hexagonal ordered Ge0.75Si0.25 (P6_3mc), (10-10)-oriented surface, 10.4 Å thick hydrogen-passivated film; r2SCAN+rVV10; calculated lowest direct bandgap 1.024 eV